amorphous HfO2 with 6.7 F per nm², reaction [C6H6N]H* + Ru(EtCp)2 → [C6H6N]Ru(EtCp)* + EtCpH (Ru(EtCp)2 = bis(ethylcyclopentadienyl)ruthenium) at a full inhibitor layer of aniline (bound by aniline → aniline*; 3.3 per nm²), 1.19 nm² cell, gas at 10 Pa | transition-state theory on r²SCAN+rVV10 (remark: not checked against measurements; a higher saddle may lie on the way; a spectator ligand has slipped on or left its metal; one patch of a glass that a learned potential made; the slab has a lower form; with estimated vibrations) | log10 of the net rate per site in s⁻¹, ignoring competing reactions (150 °C): -44.1 | log10 of the net rate per site in s⁻¹, ignoring competing reactions (250 °C): -35.9 | log10 of the net rate per site in s⁻¹, ignoring competing reactions (350 °C): -30.3
bare (110) face of molybdenum, reaction C6H5* + H2 → C6H6 + H* at a full inhibitor layer of C6H6 (bound by C6H6 → C6H5* + ½ H2; 2.6 per nm²), 1.54 nm² cell | optB88-vdW//r²SCAN+rVV10 (remark: r2SCAN+rVV10 missed its lab check on layers' densities and losses; a lower path may exist) | activation barrier (from the adsorbed state): 0.60 eV | transition-state energy (relative to the separated reactants): 0.50 eV | largest barrier from a minimum on the path itself: 0.94 eV
bare Ru(0001), reaction TiBr4 → TiBr3* + Br* at a full inhibitor layer of aniline (bound by aniline → C6H6N* + ½ H2; 1.9 per nm²), 1.57 nm² cell, gas at 10 Pa | transition-state theory on optB88-vdW//r²SCAN+rVV10 (remark: not checked against measurements; from a constrained structure, not a true saddle; with estimated vibrations) | log10 of the reverse rate constant in s⁻¹ (400 °C): 11.7 | log10 of the reaction probability per collision (400 °C): 0.0
methyl-functionalized amorphous SiO2 (model of SiOCH) with 2.8 Si-CH3/nm² and 1.4 OH/nm², reaction O-H* + Ru(acac)2(CO)2 → O-Ru(acac)(CO)2* + Hacac (Ru(acac)2(CO)2 = bis(acetylacetonato)dicarbonylruthenium) at a full inhibitor layer of acetic acid (bound by AcOH + OH* → C2H3O2* + H2O; 0.7 per nm²), 1.45 nm² cell, gas at 10 Pa | transition-state theory on r²SCAN+rVV10 (remark: not checked against measurements; crowded by its periodic images; from a constrained structure, not a true saddle; one patch of a glass that a learned potential made; the slab may have a lower form; the top may be a constrained point on the way into the layer; with estimated vibrations) | log10 of the net rate per site in s⁻¹, ignoring competing reactions (150 °C): -16.1 | log10 of the net rate per site in s⁻¹, ignoring competing reactions (250 °C): -13.6 | log10 of the net rate per site in s⁻¹, ignoring competing reactions (350 °C): -11.9